cubic LiSr in Pm3̄m, no. 221 by r²SCAN → calculated band gap 0.00 eV
tetragonal ZrHfSr₂S₆ in I4/m, no. 87 by HSE → calculated band gap 1.70 eV
orthorhombic boron nitride in Fmm2, no. 42, 2D sheet, 2-layer stack by LDA → calculated band gap 3.98 eV; vs measured: BN (hexagonal, P63/mmc): band gap 5.9 eV (monolayer, 298 K, approximate value)
(112̄0)-oriented rhombohedral sodium ferrite surface in R3̄m, no. 166, 7.1 Å thick film by WC → calculated band gap 0.00 eV
MgInGaSnN4 in Pm by HSE06@PBE → calculated band gap 1.64 eV
trigonal GaInSe₂ in P3m1, no. 156, 2D sheet, 2-layer stack by rev-vdW-DF2 → calculated band gap 0.89 eV
Zn4S3Te in Amm2 by HSE06@PBE → calculated band gap 1.62 eV
(110)-oriented marcasite-type copper diselenide surface, 7.9 Å thick film by LDA (VWN) → calculated band gap 0.00 eV; vs measured: bulk CuSe2 (phase not stated): band gap 0 eV (a metal, no gap)